Computed values

Crystal & Space group & System & Method & Remark & Result \\
\hline
amorphous SiO2 with 4.1 OH per nm², carrying the product of O-H* + Mo(C6H6)2 → O-Mo(C6H6)(C6H6·H)* & - & reaction Mo(C6H6)(C6H6·H)* + H2 → Mo(C6H6·H)(H2)* + C6H6 (with further changes of bonds, with the co-reactant's H-H bond parted), supercell area of 1.45 nm² & ωB97M-V//r2SCAN+rVV10 & not checked against measurements; one patch of a glass that a learned potential made; other bonds change too; the precursor's own reaction is doubtful; the slab has a lower form & ΔE_rxn (separated reactants → separated products) 0.99 eV \\
vacancy-compensated Lu-doped ZrO2 (monoclinic, P21/c) with 6.25% Lu on cation sites and 1.56% vacancies on O sites & - & fully relaxed Zr30Lu2O63 supercell, one special quasi-random structure & DFT-LDA & not checked against measurements & ⟨ε∞⟩ 5.21 \\
zinc-blende SiC (3C, F-43m) with 6.25% Ga substitution on the C sublattice (3.0×10²¹ dopants/cm³) & - & neutral dopants on a regular lattice, r2SCAN cell of the dopant-free crystal, SOC off & HSE06 on r2SCAN geometries & not checked against measurements; its carriers are neither clearly free nor bound; the valence band edge is ill-defined & shift of the lowest VBM sublevel (doped − undoped) -0.554 eV; spectral weight of the lowest VBM-derived level 60 %; energy of the second-lowest VBM-derived level in the doped crystal relative to the undoped VBM 1.552 eV; VBM spectral weight (second split component from the bottom) 34 % \\
reactant complex (RC) for the abstraction WO2Cl2(g) + SiH3(g) → WO2Cl(g) + SiH3Cl(g) & - & total electron spin 1/2 & r2SCAN-D4//ωB97X-D3(BJ) & not checked against measurements; strong spin-orbit coupling is left out & enthalpy relative to the separated reactants at 298 K -25.0 kJ mol⁻¹ \\
tellurium-doped HfO2 in the polar Pca2_1 phase, Te on 6.25% of cation sites & - & no applied stress, one quasirandom Hf30Te2O64 supercell, single-domain homogeneous reversal, Pbcm-mediated, O crossing from one side of the cation planes to the other & DFT-LDA & not checked against measurements & transition-state energy for polarization switching, relative to the initial polar state 174.2 meV per formula unit; energy of the polarization-reversed state with respect to the starting state, for a fixed dopant arrangement 0.1 meV per formula unit; spontaneous polarisation along c, taken as half the switched charge 70.7 μC/cm² \\
hydrogen interstitial (H_i) in low-density amorphous InGaZnO4, density 4.75 g/cc & - & charge state q = +1, hydroxyl with r(O–In) = 2.06, 2.30 Å and r(H···O) = 2.53 Å to the next O & r2SCAN meta-GGA & a learned potential made the glass; this method's wavenumbers just missed their lab check & harmonic wavenumber of the O–H stretching mode 3735 cm-1; d_O-H 0.968 Å; Bader charge of the hydrogen atom 0.59 e \\
amorphous Si3N4 with 4.3 NH2 and 4.3 NH per nm² & - & reaction [C2H3O2]* + HfCp(OMe)3 → OMe* + [C2H3O2]Hf(C5H5)(OMe)2 (HfCp(OMe)3 = (cyclopentadienyl)trimethoxohafnium) at a full inhibitor layer of acetic acid (bound by AcOH + NH2* → C2H3O2* + NH3; 4.3 per nm²), less one molecule per cell,, 1.16 nm² cell, gas at 10 Pa & transition-state theory on r2SCAN+rVV10 & not checked against measurements; its edge-sharing tetrahedra may be unusually reactive; one patch of a glass that a learned potential made; the slab has a lower form; with estimated vibrations & log10(A / s⁻¹) for the reaction from the adsorbed state at 250 °C 7.9; lg(k/s⁻¹) for the reaction starting from the adsorbed state, 250 °C -7.1 \\
MgO(100) slab with 17.0 HF per nm² adsorbed on its originally bare surface & - & removal of one surface atom as MgF2(g), cell area 1.41 nm² & r2SCAN+rVV10 & not checked against measurements; a rebuilt layer, which a real surface needn't reach; an upper bound & removal energy at the easiest site found, with any ligands taken from the surface 3.90 eV \\
gas-phase reaction Mg(OiPr)2 + NH3 → Mg(NH2)(OiPr) + iPrOH & - & - & PBE0-D3(BJ) & not checked against measurements & reaction enthalpy ΔHr at T = 298 K 58.2 kJ mol⁻¹; reaction entropy at 298 K and 1 bar 37 J/(mol K) \\
single Al adatom on monolayer MoS2 & - & - & transition-state theory on HSE06//r2SCAN+rVV10 with r2SCAN+rVV10's prefactor & the same calculation in r2SCAN+rVV10 missed its lab check on barriers; the program warned about an electronic state; only a scale, as the barrier is under 3 kT & rate constant k_hop(400 °C) per path, easiest direction 4.2e+11 s⁻¹ \\
4H-silicon carbide & P6_3mc & complex formed by the H interstitial and Si-site Al (H_i–Al_Si), 4H polytype, charge -1, spin 1/2, on the quasi-cubic site of Si, about Cs symmetry, nucleus: Si with 4 C at 1.87 to 1.91 Å and 1 H at 1.94 Å, 1.94 Å from the atom with the most spin, mean of 2 alike & r2SCAN on HSE06 geometries & this charge is never the stable one; the isotropic part lacks core polarization & ²⁹Si isotropic hyperfine coupling constant -31.5 MHz; anisotropic part b of the silicon-29 hyperfine interaction (where A∥ = a + 2b) 0.88 MHz \\
In2O3 (amorphous) & - & In atom (bonded to 5 O; 3.23 Å from the defect) at interstitial H (charge +1; as a hydroxyl; nearest metals In at 2.9 Å, In at 2.9 Å, In at 2.9 Å, In at 3.1 Å and In at 3.1 Å) & r2SCAN meta-GGA & not checked against measurements; a learned potential made the glass; without the cell's charged background, about 0.2 eV higher per unit of positive charge; with the core hole its sign may differ & In 1s XPS binding energy shift (initial-state approximation) referenced to the mean of all In sites in the defect-free film -0.06 eV; defect-induced initial-state shift in the In 1s binding energy of the same atom 0.04 eV \\
alpha-Al2O3 & R-3c & As on Al's site, charge -1, spin 1/2, about C3 symmetry, nucleus: O with 3 Al at 1.82 to 1.92 Å and 1 As at 1.98 Å, 1.98 Å from the atom with the most spin, mean of 3 alike & PBEsol on HSE06 geometries & - & ¹⁷O Fermi contact term 1.47 MHz; axial component of the ¹⁷O hyperfine tensor, (A∥ − A_iso)/2 -4.71 MHz; ¹⁷O quadrupole coupling constant 1.62 MHz; net spin within the atom's Voronoi cell 0.032 electrons \\
fluorinated (111) facet of bixbyite Y2O3 carrying 3.1 F per square nanometre & - & reaction Y* + F* + HCOOH(g) → Y(HCOO)* + HF(g) at a top Y atom (originally bonded to 3 O and 3 F), cell area 1.94 nm² & r2SCAN+rVV10 & not checked against measurements; a state may be metastable & ligand uptake energy (negative = exothermic) 0.18 eV \\
magnesium aluminate spinel & Fd-3m & Al-site Ge (Ge_Al), chemical potentials referenced to the elemental phases & r2SCAN with HSE06 band edges & not checked against measurements & formation energy (EF = Eg/2) 4.28 eV; stable charge state q at midgap EF 1 e \\
amorphous gallium zinc oxide with an atomic Ga:Zn ratio of 1:1 & - & O atom (bonded to 2 Ga and 1 Zn at 1.88 to 1.96 Å), sample 1, generated by quenching, no defect introduced & LAK on r2SCAN geometries & such values missed their lab check; a learned potential made the glass & electric quadrupole coupling constant C_Q of the O-17 nucleus 3.90 MHz \\
interstitial H in amorphous In-Zn oxide (In:Zn = 1:3) & - & 153-atom sample no. 2 & HSE06 + transition-state theory with r2SCAN prefactors & a learned potential made the glass; the activation energy is too high, to judge by measurements & log D (base 10, D in cm²/s) for the +1 charge state at 100 °C -20.9; log D (base 10, D in cm²/s) for the +1 charge state at 200 °C -16.5; log D (base 10, D in cm²/s) for the +1 charge state at 300 °C -13.7; log D (base 10, D in cm²/s) for the +1 charge state at 400 °C -11.7 \\
wurtzite AlN with 8.33% Be and 8.33% Zr on the cation sublattice & - & fully relaxed, single Al40Be4Zr4N48 SQS, single domain & r2SCAN+rVV10 & not checked against measurements & stiffness matrix element C11 364 GPa; stiffness matrix element C12 141 GPa; stiffness matrix element C13 119 GPa; stiffness matrix element C33 310 GPa; stiffness matrix element C44 109 GPa \\
isolated Ga atom dissolved in bond-switching-generated amorphous SiO2 of standard density & - & charge state q = 0, lowest-energy site per supercell, averaged over supercells & PBEsol on r2SCAN geometries & not checked against measurements; the glass is a bond-switching model & heat of solution relative to bulk Ga 2.63 eV; solution energy relative to an isolated Ga atom -0.44 eV \\
one H atom replacing O in the W(001)/o-Hf0.5Zr0.5O2/W(001) structure & - & 1.9 Å from the terminating plane of the electrode at interface 1, local bonding 2 Hf + 1 W, density per area 7.5×10¹³ cm⁻² & LAK & one site in one model; only its sign was checked against measurements & electron barrier shift (positive for an increase in effective work function) 0.03 eV \\
coherently strained V film on bare TaC(100) & - & - & rev-vdW-DF2 & the same calculation in r2SCAN+rVV10 missed its lab check on wetting; the program warned about an electronic state & Eb(1 ML) = (E_slab + N E_atom − EML/slab)/N 4.67 eV \\
the gas-phase protolysis InCl3 + HCOOH → In(HCOO)Cl2 + HCl & - & - & ωB97M-V//ωB97X-D3(BJ) & - & enthalpy change of the reaction at 298 K -3.8 kJ mol⁻¹; Gibbs free energy change for the reaction at 100 °C and 1 bar 5.5 kJ mol⁻¹; Gibbs free energy change for the reaction at 200 °C and 1 bar 7.9 kJ mol⁻¹; Gibbs free energy change for the reaction at 300 °C and 1 bar 10.3 kJ mol⁻¹; Gibbs free energy change for the reaction at 400 °C and 1 bar 12.5 kJ mol⁻¹ \\
SiCl3OCH(CH3)2 adsorbed on Si-terminated TiSi2(111) (Strukturbericht C54) & - & - & optB88-vdW//rev-vdW-DF2 & the same calculation in rev-vdW-DF2 missed its lab check & Ead (negative = bound) -0.74 eV; formation energy relative to CH4(g), H2O(g), SiH4(g), HCl(g) and H2(g) -2.16 eV \\
S/h-BN (one atom on a pristine free-standing monolayer) & - & - & RPBE-D3(0) on r2SCAN+rVV10 geometries & barely checked against measurements & E_bind at the global-minimum site (free-atom reference, bound states positive) 0.72 eV \\